DFT results

With r²SCAN, we obtain for YMgRh$_{4}$Sb$_{2}$ in R$\bar{3}$m an Y 4d projected DOS at the Fermi level (states/eV per Y atom) of 0.68, a Rh 4d projected DOS at the Fermi level (states/eV per Rh atom) of 0.56, a Sb 5s projected DOS at the Fermi level (states/eV per Sb atom) of 0.028 and a Sb 5p projected DOS at the Fermi level (states/eV per Sb atom) of 0.32.